Ba₃Ga₂As₄ in C2/m | r2SCAN+rVV10 | avg. Bader charge (Ba) 1.32 e | avg. Bader charge (Ga) 0.58 e | avg. Bader charge (As) -1.28 e
Ag2CdIn2 in C2/m | r2SCAN meta-GGA | avg. Bader charge (Ag) -0.37 e | avg. Bader charge (Cd) 0.25 e | avg. Bader charge (In) 0.24 e
SrPd₄Te₂ in P4₂/mnm | r2SCAN meta-GGA | avg. Bader charge (Sr) 1.42 e | avg. Bader charge (Pd) -0.22 e | avg. Bader charge (Te) -0.27 e
FeRuBr₆ in Cm | r2SCAN+U+rVV10 | avg. Bader charge (Fe) 1.35 e | avg. Bader charge (Ru) 0.96 e | avg. Bader charge (Br) -0.39 e